Crystal & Space group & System & Method & Remark & Result & experiment \\
\hline
ordered PbSe$_{0.5}$Te$_{0.5}$ & R$\bar{3}$m & - & DFT-LDA & - & average volume per atom 29.5 Å^3/atom & - \\
rutile-type ZrO2 & P42/mnm & (001) surface, 8.1 Å film & DFT-LDA & doubtful: it includes the strain energy of another functional's geometry & surface energy γ 2.16 J m-2 & ZrO2 (amorphous): mean surface energy = 0.7 J/m² (surface enthalpy, derived from calorimetric data) \\
Br2 Cl7 F1 Na8 Tl2 & Pm & - & DFT (PBEsol) & - & electron effective mass 1.10 m₀ & - \\
FeNiB2 & I-4m2 & (100) surface, 4.4 Å film & DFT (PBE) & - & magnetic moment per atom 0.44 μ_B/atom & - \\
Mg2 O3 Zn1 & C2/m & neutral V$_{\mathrm{O}}$ defect (next to 3 Mg and 3 Zn), 24-atom supercell under -1% (11$\bar{2}$0) biaxial strain ({110} of the parent cubic lattice), pure-element chemical potentials & MACE-MPA-0 (machine-learned potential) & - & formation enthalpy 5.62 eV & - \\
Ag1 Cd1 Zn2 & Fm$\bar{3}$m & - & DFT (PBEsol) & - & mass density 9.060 g/cm^3; mean nearest-neighbour distance 2.754 angstrom; mean nearest-neighbour (NN) distance of silver for a coordination number of 8 2.754 angstrom; mean nearest-neighbour (NN) distance of cadmium for a coordination number of 8 2.754 angstrom & - \\
ordered Hf$_{0.25}$Zr$_{0.75}$O$_{2}$ & I$\bar{4}$2m & neutral Zr$_{\mathrm{i}}$ defect, 24-atom simulation cell, with respect to the elemental phases & DFT (PBE) & doubtful: the reference from which the result counts may be unsound & formation enthalpy 3.07 eV & - \\
RuCoAl2 & P4/mmm & (110) surface, 10.3 Å film & LDA (VWN) & - & mean density of states in a window of roughly ±0.2 eV centred on E$_{F}$ 0.822 states/eV per atom & - \\
Cr2 Si6 Ti1 & C222 & (001) surface plane, 19.0 Å thick film & DFT-LDA & doubtful: it includes the strain energy of another functional's geometry & surface energy γ 2.35 J m-2 & - \\
4H-ZnS & - & (10$\bar{1}$0) surface plane, 16.7 Å thick film & HSEsol & - & calculated lowest direct bandgap 2.856 eV & bulk ZnS (4H, P63mc): band gap = 3.85 eV \\
As2 Te3 & C2/m & nanosheet, 2-layer & GLLB-SC & - & calculated energy gap 0.89 eV & bulk As2 Te3 (monoclinic, C2/m): band gap = 1.0 eV (0 K) \\
Fe2P-type Pd$_{2}$Ge & - & - & DFT (PBE) & doubtful: it includes the strain energy of another functional's geometry & formation enthalpy -0.49 eV atom⁻¹ & - \\
Ta2NbSi6 & C222 & - & PET-OMAD-S (machine-learned potential) & - & Voigt–Reuss–Hill shear modulus 124.3 GPa; Young's modulus (Voigt–Reuss–Hill average) 300.9 GPa & - \\
ordered Hf$_{0.4}$Zr$_{0.4}$Ti$_{0.2}$N & R3m & neutral H$_{\mathrm{i}}$ defect, supercell of 40 atoms & r2SCAN meta-GGA & - & greatest distance moved by any host atom 0.131 angstrom & - \\
Hf1 N6 Zr5 & P$\bar{6}$m2 & - & SCAN & - & mean density of states in a window of roughly ±0.4 eV centred on E$_{F}$ 0.256 states/eV per atom & - \\
C54 TiSi2 & Fddd & (010) surface, 8.2 Å film & DFT-LDA & - & vacuum work function 4.56 eV & TiSi2 (Fddd): work function = 4 eV \\